Computed values

| formula | space group | system | method | result |
|---|---|---|---|---|
| Mg8ZnCdO10 | C2/m | - | DFT (PBEsol) | CBM effective mass 0.32 m₀ |
| α-GaLiO2 | - | (11-20) face, 7.3 Å film | DFT (PBE) | ionisation energy 5.79 eV |
| Bi | - | (11-20) slab, about 12 Å thick | DFT (PBE) | E_vac − EF 4.24 eV |
| Al3Ga3P2As3Sb | Cm | - | r2SCAN meta-GGA | hole effective mass (harmonic mean over directions) 0.257 m₀; excess enthalpy over a mechanical mixture of Cm Ga6P2As3Sb and Cm Al6P2As3Sb -2.229 meV atom⁻¹ |